With r2SCAN meta-GGA, we obtain for SrGaPO [P63mc] a mean on site force constant (Sr) of 116 N/m, a mean on site force constant (Ga) of 195 N/m, a mean on site force constant (P) of 148 N/m and a mean on site force constant (O) of 168 N/m.
Calculations on YFeCo3B [P6/mmm] with r2SCAN meta-GGA yield a mean on site force constant (Y) of 110 N/m, a mean on site force constant (Fe) of 143 N/m, a mean on site force constant (Co) of 158 N/m and a mean on site force constant (B) of 166 N/m.
Calculations on CuSnF6 [P-1] with r2SCAN meta-GGA yield a mean on site force constant (Cu) of 223 N/m, a mean on site force constant (Sn) of 545 N/m and a mean on site force constant (F) of 136 N/m.
With r2SCAN meta-GGA, we obtain for Tm2Ti2O7 (thulium titanate) [Fd-3m] a mean on site force constant (Tm) of 190 N/m, a mean on site force constant (Ti) of 296 N/m and a mean on site force constant (O) of 204 N/m.
Calculations on SrAu3In3 [Pmmn] with r2SCAN meta-GGA yield a mean on site force constant (Sr) of 43 N/m, a mean on site force constant (Au) of 78 N/m and a mean on site force constant (In) of 84 N/m.
With r²SCAN+rVV10, we obtain for Na3Ca3AlSb4 [P63mc] a mean on site force constant (Na) of 34 N/m, a mean on site force constant (Ca) of 53 N/m, a mean on site force constant (Al) of 125 N/m and a mean on site force constant (Sb) of 87 N/m.
Calculations on InSbSe2 [R-3m] with r²SCAN+rVV10 yield a mean on site force constant (In) of 34 N/m, a mean on site force constant (Sb) of 53 N/m and a mean on site force constant (Se) of 50 N/m.
Calculations on α-rubidium telluride with r²SCAN+rVV10 yield a mean on site force constant (Rb) of 25 N/m and a mean on site force constant (Te) of 39 N/m.